{"formula": "clean α-Al2O3(0001)", "case": "N atom (in C2H6N; bonded to 2 C, and to Al of the surface) of reacted Ta(NMe2)5 (split into C8H24N4Ta (on Al and O) and C2H6N (on Al)), coverage 0.73 per nm²", "xc": "r²SCAN+rVV10", "remark": "other products may be lower", "d_N-C [Å]": 1.44, "r(N_ads–Al_surf) [Å]": 1.84, "height above the topmost non-hydrogen atom of the adsorbate-free surface [Å]": 2.3}
{"formula": "hydroxylated monoclinic HfO2(001), with 7.6 bridging OH per nm²", "case": "N atom (in C8H25HfN4; bonded to 2 C and Hf; one of 2 alike) of reacted Hf(NMe2)4 (turned into C8H25HfN4 (with H from the slab, on Hf and O)), coverage 0.95 per nm²", "xc": "r²SCAN+rVV10", "remark": "other products may be lower", "d_N-C [Å]": 1.45, "d_N-Hf [Å]": 2.09, "height above the topmost non-hydrogen atom of the adsorbate-free surface [Å]": 3.5}
{"formula": "SiO2 (amorphous, dried, strained and exposed Si, free OH: 1.4/nm²)", "case": "N atom (in C4H12NSi; bonded to 2 C and Si; accepting an H bond from O) of reacted SiH2(NEt2)2 (split into C4H12NSi (on O) and C4H10N (on Si)), coverage 0.69 per nm²", "xc": "r²SCAN+rVV10", "remark": "one small patch, and a learned potential made the glass; the surface is metastable, as it has a lower form; other products may be lower", "d_N-C [Å]": 1.47, "d_N-Si [Å]": 1.75, "hydrogen-bond distance to the H of the donor O–H group [Å]": 1.76, "height above the topmost non-hydrogen atom of the adsorbate-free surface [Å]": 0.9}